DFT results

r2SCAN gives the (010) surface of YbPdIn2 (Cmcm) (ending in Pd over 2 In) an azimuthally averaged tensile surface stress of 1.1 N/m.